## F-adsorbed Ru(10$\bar{1}$0) (θ = 13.1 F/nm², initially adsorbate-free surface), removal of one surface atom as RuF5(g), 0.92 nm² cell
rev-vdW-DF2//r²SCAN+rVV10 results
remark: not checked against measurements; an upper bound; its electronic state is in doubt; r2SCAN+rVV10's magnetism here may be an artefact
lowest removal energy found among the sites, with any ligands supplied by the surface: 5.56 eV

## reaction HI* → H* + I* on Si-terminated Mo$_3$Si(110) precovered with 6.7 I per nm², 1.35 nm² cell
RPBE//rev-vdW-DF2 results
activation barrier relative to the adsorbed reactant: 0.89 eV
reverse activation barrier from the separately adsorbed products: 0.49 eV

## a-In-Ga-O (cation ratio In:Ga = 1:1), O atom (of a hydroxyl; neighbours Ga at 1.88 Å (which has 4 O), In at 2.12 Å (6 O); H at 0.994 Å; 0.99 Å from the defect) at interstitial H (charge +1; as a hydroxyl; nearest metals Ga at 2.5 Å, In at 2.7 Å, In at 2.7 Å, Ga at 2.8 Å and In at 3.1 Å), 1 eV broadening, energy scale calibrated to ZnO's measured peak
r²SCAN with half a core hole results
remark: not checked against measurements; a learned potential made the glass
O K-edge XAS peak cross-section (1st of 3 peaks): 0.53 Mb
absolute height of the 2nd of 3 peaks in the oxygen K-edge absorption spectrum: 1.56 Mb
photoabsorption cross-section σ at the 3rd of 3 O K-edge peaks: 0.54 Mb

## reactant complex (RC) for TaBr$_5$ + CH$_3$CH(CH$_3$)OH → Ta(CH$_3$CH(CH$_3$)O)Br$_4$ + HBr (protolysis, gas phase), singlet
ωB97X-D3(BJ) results
Ta-Br bond length (bond that breaks during the reaction): 2.49 Å
Ta–Br Mayer BO (bond cleaved in the reaction): 1.05
H-O bond length (bond that breaks during the reaction): 0.97 Å
H–O Mayer BO (bond cleaved in the reaction): 0.92
Ta-O bond distance (bond that forms during the reaction): 2.23 Å
MBO of the Ta–O bond that forms in the reaction: 0.39

## one rhenium atom on an unsupported 1T-phase HfSe$_2$ monolayer with one selenium vacancy on the upper side
r²SCAN+rVV10 results
remark: not checked against measurements
crossing barrier from the upper face to the lower face, with the landed adatom as initial state: 1.20 eV
penetration barrier from below, relative to the landing site: 1.51 eV

## the reaction TiCpCl3* + SiH3* → TiCpCl2* + SiH3Cl* on Si/Ti-terminated C54-TiSi2(131) (axes a < b < c)
rev-vdW-DF2 results
remark: a much lower path may exist
Ti-Cl separation at the saddle point for the dissociating bond: 3.31 Å
Cl-Si separation at the saddle point for the nascent bond: 2.20 Å
rigid-slab imaginary frequency at the first-order saddle point, given as a positive number: 45 cm⁻¹
net charge on the adsorbate at the saddle point (Bader partitioning): -0.50 e
ZPVE correction to the forward barrier height: 0.04 eV

## substitutional Zn on an Al site near the amorphous Al$_2$O$_3$/amorphous InGa$_3$Zn$_2$O$_8$ interface, 0.7 Å into the amorphous Al2O3 from interface 1, at a site bonded to 6 O, Fermi level at the VBM of amorphous InGa3Zn2O8, against hcp Zn and fcc Al
HSE06 hybrid DFT results
remark: one site in one model; a hybrid's energy for a metal is a doubtful reference; not checked against measurements
ΔH$_f$ (q = 0): 6.33 eV
ΔH$_f$ (q = -1): 6.93 eV

## the reaction Al(dmap)(CH3)2* → Al(CH3)2* + dmap* on Al-terminated Ni2Al3(10-11), dmap: 1-dimethylamino-2-propoxide
optB88-vdW//rev-vdW-DF2 results
remark: this method puts whole depositions too far uphill
reaction energy relative to isolated adsorbed species, without coadsorbate interactions: -0.24 eV